According to DFT-r2SCAN, neutral Co on the Ni site in orthorhombic NiCo$_3$Fe$_4$ (Pmmm, orthorhombic) (32-atom simulation cell) has a near-Fermi-level density of states (DOS, window half-width ≈ 0.4 eV) of 0.610 states/eV per atom, a spin polarization near E$_F$ of -55.88 %, a net spin magnetization integrated over the cell of 74.41 μB and a largest single-site spin moment (m$_{max}$) of 3.119 μB.
At the DFT-r2SCAN level, the (0001) surface of Mo2Cr (P-3m1) (5.3 Å film) shows a WF of 3.8 eV.
At the DFT-PBEsol level, a (110)-oriented surface of cubic AlMo (Fd-3m, cubic) (slab thickness = 8.7 Å) shows a specific surface energy of 2.3 J/m2.
At the DFT-r2SCAN level, a neutral Al self-interstitial in orthorhombic Al$_5$Ga$_2$P$_7$ (Imm2, orthorhombic) (pure-element reservoirs, 28-atom supercell) shows a defect formation energy of 4.3 eV.